First-principles data

the gas-phase reaction SiI3OC(CH3)(CHC(CH3)(O)) → CH3CCC(CH3)O + SiI3OH; r²SCAN+rVV10//PBE0-D3(BJ) (remark: the same calculation in ωB97M-V missed its lab check on main-group barriers); activation enthalpy at 298 K (one step): 301.3 kJ/mol
polar orthorhombic (Pca21) ZrO2 with Ge on 6.25% of the cation sites, clamped to the polar phase's (001) plane at -3% biaxial strain, in its own lowest orientation, one quasi-random Zr30Ge2O64 cell; r²SCAN+rVV10; effective coordination number of Ge: 5.7; mean bond length of Ge: 1.918 Å; effective coordination number of Zr: 6.5; mean bond length of Zr: 2.130 Å; effective coordination number of O: 3.2; mean bond length of O: 2.110 Å
short-circuited Nb(110)/Pca2_1-HfO₂(001)/Nb(110) heterostructure, 8-cation-layer film, bcc-Nb strained to the film lattice, abrupt monodomain model, polarization referenced to the cubic fluorite phase; r²SCAN+rVV10 (remark: this method missed its lab check; includes any change in the interface's bonding); change in the electron barrier on polarization switching (pointing away from the electrode minus toward it): -0.23 eV; change in the electron barrier on polarization switching (pointing away from the electrode minus toward it, scaled to a thick film): -0.22 eV; effective screening length: -0.018 Å
gas-phase reaction SiMe(OMe)3 → SiMe(OMe)2 + OMe; CCSD(T)//PBE0-D3(BJ) (remark: not checked against measurements); bond dissociation enthalpy at 298 K: 517.6 kJ/mol
zinc-blende GaAs (F-43m), Zn on Ga's site, charge -1, no free-carrier scattering, 1e20 defects/cm³; PBEsol (partly with r²SCAN force constants) + T-matrix and Boltzmann transport (remark: the same calculation in r2SCAN missed its lab check on dopants that give free carriers; the defect's scattering is probably a little low; the change in the bonds probably reaches beyond the atoms calculated); reduction of the lattice thermal conductivity at 300 K: 7.6 %; added thermal resistivity at 300 K: 2.3 m K/kW
diamond cubic Si (Fd-3m), interstitial Hf, net spin 2 μB at charge +2 and 3 μB at charge +1; HISS (remark: the spin is unsure; such values missed their lab check); relaxation energy (charge +2, from the geometry of charge +1): 0.09 eV; Huang Rhys factor (charge +2, from the geometry of charge +1): 3.2; effective phonon energy (charge +2, along the +2/+1 configuration coordinate): 27 meV; relaxation energy (charge +1, from the geometry of charge +2): 0.08 eV; Huang Rhys factor (charge +1, from the geometry of charge +2): 3.0; effective phonon energy (charge +1, along the +2/+1 configuration coordinate): 28 meV
the reaction SiH2Cl* → SiHCl* + H* on Ni/Si-terminated NiSi(010) (axes b < a < c); rev-vdW-DF2 (remark: not checked against measurements); reaction energy (each species adsorbed separately): -0.67 eV
amorphous Si4O5N2, one Ar atom, at one cell's bottleneck, in a ring of 8 Si, 4 N and 4 O atoms, centred 1.83 Å from the nearest atom of the undisturbed glass, closest contact Ar to O 2.45 Å, at the transition state; r²SCAN+rVV10 (remark: a learned potential made the glass); harmonic wavenumber of the guest with the glass held still (highest mode): 290 cm-1; harmonic wavenumber of the guest with the glass held still (2nd highest mode): 260 cm-1